compound, case, method, remark, result
bare Cu(111) slab, "reaction HfCp(NMe2)3 → Hf(C5H5)(NMe2)2* + NMe2* (HfCp(NMe2)3 = (cyclopentadienyl)tris(dimethylamido)hafnium) at a full inhibitor layer of butanoic acid (bound by nPrCOOH → C4H7O2* + ½ H2; 6.1 per nm²), 1.48 nm² surface unit cell", rev-vdW-DF2//r2SCAN+rVV10, "not checked against measurements; a structure isn't fully relaxed; a surface atom is drawn up, over an unknown barrier; from a constrained structure, not a true saddle; its electronic state is in doubt", "transition-state energy (relative to the separated reactants) 3.02 eV; activation barrier (from the adsorbed state) 3.50 eV; shift of the transition-state energy by the inhibitor (inhibited less uninhibited surface, each at its best site) 3.22 eV"
bare W(110) slab, "reaction [C8H17S]* + Mo(CO)6 → [C8H17S]Mo(CO)5* + CO at a full inhibitor layer of 1-octanethiol (bound by OctSH → C8H17S* + ½ H2; 6.1 per nm²), 1.48 nm² surface unit cell", optB88-vdW//r2SCAN+rVV10, "not checked against measurements; from a constrained structure, not a true saddle", transition-state energy (relative to the separated reactants) 4.79 eV; activation barrier (from the adsorbed state) 5.20 eV